Computed values

rock-salt ScSb | SevenNet-0 (machine-learned potential) | bulk modulus: 53 GPa [observed: bulk modulus 58 GPa]
TaWO4 (space group I-4m2, tetragonal) | vdW-DF-C09 | electronic density of states near the Fermi level (within about 0.2 eV): 0.222 states/eV per atom
CoPtCu (space group I4mm, tetragonal) | PET-OMat-S (machine-learned potential) | frequency of the lowest Γ-point optical mode (negative values denote imaginary frequencies): 132.3 cm-1
ordered Ta0.75Nb0.25 (space group Cmmm, orthorhombic) | PBEsol | electronic density of states near the Fermi level (within about 0.2 eV): 1.440 states/eV per atom | average electron speed at the Fermi level: 4.464 10⁵ m/s
VSnS3Se (space group P21/m, monoclinic) | PBE+D3(BJ) | length of lattice vector a: 6.374 Å | unit-cell edge length b: 3.472 Å | cell length c: 11.06 Å | mass density: 4.679 g/cm³ | average distance from each atom to its closest neighbor: 2.435 Å | β angle of the conventional unit cell: 91.67 deg
Nb2N3 (space group P-3m1, trigonal) | PBEsol | elastic constant C33: 747.9 GPa | elastic constant C44: 143.6 GPa | VRH Poisson's ratio: 0.280 | longitudinal acoustic velocity (polycrystalline average): 8.535 km/s | v_t (polycrystal): 4.717 km/s | Debye temperature Θ_D from the average sound velocity: 720.0 K
Mg3P2 (space group Pn-3m, cubic) | PBEsol | enthalpy of formation: -0.48 eV atom⁻¹ [observed: Mg3P2 (Ia-3): formation enthalpy -464 kJ/mol (298 K)]
Ca4Te3Se (space group Pm-3m) | PBEsol | mass density: 4.336 g/cm³ | average distance from each atom to its closest neighbor: 3.100 Å | length of lattice vector a: 6.199 Å | mean Ca-site bond distance (CN = 6): 3.100 Å
moschelite (HgI) (space group I4/mmm, tetragonal) | LDA (VWN) | m_h* (harmonic average over directions): 0.537 m₀
Sc6BN7 (space group C2/m, monoclinic) | r2SCAN+rVV10 | CBM effective mass: 0.29 m₀
ordered Zr0.5Ti0.5Se2, 2D sheet | MS2 (remark: doubtful) | electronic density of states near the Fermi level (within about 0.2 eV): 0.108 states/eV per atom
ordered ScGa0.5Al0.5O3 (space group Cm, monoclinic), biaxially strained by +1.2% in the (100) plane | PET-OMat-S (machine-learned potential) | volume per atom: 11.5 Å^3/atom